Computed values

We ran DFT (PBEsol) on CePdSb (space group P6₃/mmc) and found that its lowest optical-branch frequency at the BZ center (negative for an imaginary mode) is -58.28 cm^-1. When MgHfZrAg (space group P4mm) is calculated with DFT (PBEsol), the lowest optical-branch frequency at the BZ center (negative for an imaginary mode) is 97.40 cm^-1. When Mg₄IrCu₂ (space group R-3m) is calculated with DFT (PBEsol), the lowest optical-branch frequency at the BZ center (negative for an imaginary mode) is 100.0 cm^-1. We ran PET-OMat-S (machine-learned potential) on SrPtAgGa₂ (space group P4/nmm) and found that its lowest optical-branch frequency at the BZ center (negative for an imaginary mode) is 42.34 cm^-1. When Zr2Ti2CrN5 (space group I4mm) is calculated with PET-OMat-S (machine-learned potential) (remark: not the ground state), the lowest optical-branch frequency at the BZ center (negative for an imaginary mode) is 100.2 cm^-1. We ran DFT (PBEsol) on TiMo2 (space group P-3m1) and found that its lowest optical-branch frequency at the BZ center (negative for an imaginary mode) is 194.6 cm^-1. When FeCoPt (space group P-6m2) is calculated with EAM (force field), the lowest optical-branch frequency at the BZ center (negative for an imaginary mode) is -137.0 cm^-1. We ran MACE-MPA-0 (machine-learned potential) on Sc₃Co₂Zn (space group P4/mmm) and found that its lowest optical-branch frequency at the BZ center (negative for an imaginary mode) is 85.47 cm^-1. We ran SevenNet-0 (machine-learned potential) on YMnNiGe₂ (space group I-4m2) and found that its lowest optical-branch frequency at the BZ center (negative for an imaginary mode) is 78.79 cm^-1. When Au₂GaSn₂ (space group Cmc2₁) is calculated with PET-OMat-S (machine-learned potential), the lowest optical-branch frequency at the BZ center (negative for an imaginary mode) is 18.61 cm^-1. We ran PET-OMat-S (machine-learned potential) on HfNi₃Zn₂ (space group P-3m1) and found that its lowest optical-branch frequency at the BZ center (negative for an imaginary mode) is 46.60 cm^-1. We ran DFT (PBEsol) on Mg₂Sc₃Cu (space group P4/mmm) and found that its lowest optical-branch frequency at the BZ center (negative for an imaginary mode) is 88.20 cm^-1.